Computed values

Compound & Space group & System & Theory & Remark & Result & experiment \\
\hline
MgCdSe2 & I-42d & Sb substituting for Se, 1 in 16 & PBE0 & - & calculated HOMO-LUMO gap 1.159 eV & - \\
β-SbO2(001) slab & - & slab thickness = 9.1 Å & revPBE & - & electron work function 4.97 eV & - \\
2H-SnS2 & P-3m1, trigonal & - & HSE06@PBE & - & calculated E_gap 2.05 eV & band gap 2.21 eV (CdI2 type, single crystal, 300 K, indirect, allowed transitions, optical absorption) \\
rutile VO2 & P42/mnm & (001) surface, 7.0 Å film & PBE+D2 & - & DOS near E_F (about ±0.2 eV) 0.453 states/eV per atom; DOS spin polarization near E_F 88.79 %; maximum local spin moment 0.683 Bohr magnetons & - \\
HgSbAsO6 & P312 & - & GGA-PBE & - & V/N 13.0 Å³/atom & - \\
CoPt2Cu(110) slab & Pmmm, orthorhombic & slab thickness = 8.6 Å & revPBE & doubtful: it includes the strain energy of another functional's geometry & surface energy per unit area 1.33 J/m^2 & - \\
InGa2SbAs2 & P3m1, trigonal & neutral Ga(As) center (next to 3 Ga and 1 In), 24-atom host supercell, chemical potentials taken from the elemental phases & GGA-PBEsol & - & energy of formation 1.45 eV & - \\
Ga6Te3SeS2 & - & sheet & MACE-MPA-0 (machine-learned potential) & - & formation energy -0.48 eV/atom & - \\
ilmenite-type MgSnO3(0001) slab & R-3, rhombohedral & slab thickness = 18.8 Å & HSE06@PBE & - & calculated E_gap 4.53 eV & MgSnO3 (phase not stated): optical gap 3.38 eV (film, direct allowed, spray-deposited from 1:1 Mg:Sn solution, annealed at 500 C, Tauc plot) \\
Li3PS4 & I-42m, tetragonal & - & r²SCAN & - & V/N 19.5 Å³/atom & - \\
Sn3GeTeSe3 & Cm & - & PET-OMat-S (machine-learned potential) & - & V/N 29.2 Å³/atom & - \\
GeBi2Te4 & R3m, rhombohedral & sheet, 2-layer-thick film & LDA & - & cleaving energy 0.38 J/m^2 & - \\
tetragonal LaOCl(100) slab & P4/nmm, tetragonal & slab thickness = 8.3 Å & r²SCAN & - & valence band maximum below the vacuum level 6.00 eV & - \\
ordered CeP0.5As0.5 & R-3m, rhombohedral & - & GGA-PBEsol & - & DOS near E_F (about ±0.2 eV) 2.250 states/eV per atom; average v_F 1.055 10⁵ m/s; DOS spin polarization near E_F 55.82 %; maximum local spin moment 0.418 Bohr magnetons & - \\
InGaNAs & R3m & (11-20) surface, 5.6 Å film & GGA-PBE & doubtful: the cell's symmetry or starting geometry may have kept it from a lower structure & valence band maximum below the vacuum level 4.70 eV & - \\
zinc-blende ZnSe & F-43m & - & GGA-PBE & - & a-axis length 5.736 angstrom; density 5.081 g cm⁻³; average nearest-neighbor distance 2.484 angstrom; mean interatomic distance between zinc and its 4 nearest neighbouring atoms 2.484 angstrom & a = 5.67 Å (zincblende, 300 K), density 5.266 g/cm³ \\
BiSbSe3 & R3m, rhombohedral & sheet, 3-layer-thick film & r²SCAN+D4 & doubtful & valence band maximum below the vacuum level 5.33 eV & - \\
LiCo3O6 & C2/m, monoclinic & neutral V(Co) center (site 2 of 2), 30-atom host supercell & GGA-PBEsol & - & average outward displacement of the defect's nearest neighbors 0.147 angstrom; maximum change in position of a host atom 1.672 angstrom & - \\
ordered Ge0.0625Si0.9375 & Cm, monoclinic & - & r²SCAN & - & a-axis length 17.65 angstrom; unit-cell parameter b 3.859 angstrom; unit-cell parameter c 12.73 angstrom & - \\
Rb2CaH4 & I4/mmm & (001) surface, 21.9 Å film & LDA & doubtful: it includes the strain energy of another functional's geometry & surface energy per unit area 0.19 J/m^2 & - \\
ordered Zn0.75Cd0.25As2 & C222, orthorhombic & - & GGA-PBEsol & - & V/N 21.7 Å³/atom & - \\
AlBP2 & Pmc21 & - & PBE+D3(BJ) & - & calculated E_gap 0.37 eV & - \\
RhCd2 & P4/mmm, tetragonal & Pd(Rh) center, 25% Pd-doped, under -0.8% (001) epitaxial strain & GGA-PBEsol & - & a-axis length 4.480 angstrom; unit-cell parameter c 3.022 angstrom; mean dopant–neighbour distance over the 10 closest atoms 2.774 angstrom; relative change in mean atomic volume 0.158 % & - \\
ZrTiNbN3 & Imm2, orthorhombic & neutral V(Ti) center, 30-atom host supercell, chemical potentials taken from the elemental phases & MACE-MPA-0 (machine-learned potential) & - & energy of formation 2.57 eV & - \\
inverse spinel MgGa2O4 & Imma, orthorhombic & Sn(Ga) center (4-fold site), site fraction 1/16 & r²SCAN & - & a-axis length 5.872 angstrom; unit-cell parameter b 5.923 angstrom; unit-cell parameter c 8.293 angstrom; mean dopant–neighbour distance over the 4 closest atoms 2.035 angstrom; relative change in mean atomic volume 2.041 % & - \\
ordered SnS0.5Se0.5(11-20) slab & R-3m, rhombohedral & slab thickness = 8.3 Å & r²SCAN & - & electron affinity 3.72 eV & - \\
BAl3P4 & Cc, monoclinic & - & PBE0 & - & calculated E_gap 2.57 eV & - \\
HfZrO4 & I41/a & neutral Hf vacancy, 24-atom cell, from the pure elements & PET-OMat-S+D3(BJ) (machine-learned potential) & - & energy of formation 16.81 eV & - \\
LiLaVO4(100) slab & P4/nmm, tetragonal & slab thickness = 7.6 Å & r²SCAN & - & calculated E_gap 0.00 eV & - \\
BiSbBr6 & C2, monoclinic & - & HSE06+D3(BJ) & - & calculated direct band gap 2.977 eV & - \\
InSbSe3 & R3m, rhombohedral & sheet, 2-layer-thick film & PET-MAD-S 1.6+D3(BJ) (machine-learned potential) & - & cleaving energy 0.42 J/m^2 & - \\
HfGeSi4N8 & R3m, rhombohedral & - & r²SCAN+rVV10 & - & V/N 9.4 Å³/atom & - \\